Calculated properties

GeN4Si2 (space group Imma, orthorhombic), -1.6% biaxial strain in the (001) plane
functional: GGA-PBEsol
longest Ge–neighbour distance in the first coordination sphere: 1.991 Å
ε_⊥ (normal to the (001) plane): 1.196 %

GeSi (space group Pmma, orthorhombic)
functional: GGA-PBE
longest Ge–neighbour distance in the first coordination sphere: 2.465 Å

Ni8Ge3Si (space group Pmm2), +0.75% uniaxial strain along [010]
functional: r²SCAN
longest Ge–neighbour distance in the first coordination sphere: 2.632 Å
strain averaged over the two transverse directions: -0.162 %

Y2GeSiO7 (space group Cm), +1% biaxial strain in the (010) plane
functional: GGA-PBE
longest Ge–neighbour distance in the first coordination sphere: 1.775 Å
ε_⊥ (normal to the (010) plane): -1.075 %

Ge3O8Pb5 (space group Cm, monoclinic), -2% biaxial strain in the (010) plane
functional: rev-vdW-DF2
longest Ge–neighbour distance in the first coordination sphere: 1.969 Å
ε_⊥ (normal to the (010) plane): 0.735 %

GeSiO4 (space group P21/c), -0.5% uniaxial strain along [010]
functional: GGA-PBEsol
longest Ge–neighbour distance in the first coordination sphere: 1.894 Å
strain averaged over the two transverse directions: 0.157 %

Ge3Mo2Si (space group Pm, monoclinic), at 5 GPa
functional: r²SCAN
longest Ge–neighbour distance in the first coordination sphere: 3.049 Å
relative volume change: -2.597 %

GeSiCSn (space group Pmm2), at 4 GPa
functional: GGA-PBE
longest Ge–neighbour distance in the first coordination sphere: 2.683 Å
relative volume change: -4.202 %

Ge3N8Si3 (space group Pm, monoclinic), -0.5% uniaxial strain along [001]
functional: GGA-PBEsol
longest Ge–neighbour distance in the first coordination sphere: 1.876 Å
strain averaged over the two transverse directions: 0.146 %

GePt3Si (space group Cmcm, orthorhombic), -3% biaxial strain in the (001) plane
functional: r²SCAN
longest Ge–neighbour distance in the first coordination sphere: 2.623 Å
ε_⊥ (normal to the (001) plane): 3.921 %

Ge3HfO8 (space group Cmmm, orthorhombic), -2.4% biaxial strain in the (001) plane
functional: r²SCAN
longest Ge–neighbour distance in the first coordination sphere: 1.934 Å
ε_⊥ (normal to the (001) plane): 1.691 %

Ni2GeSi (space group Pmn21), +2% biaxial strain in the (001) plane
functional: GGA-PBEsol
longest Ge–neighbour distance in the first coordination sphere: 2.804 Å
ε_⊥ (normal to the (001) plane): -2.275 %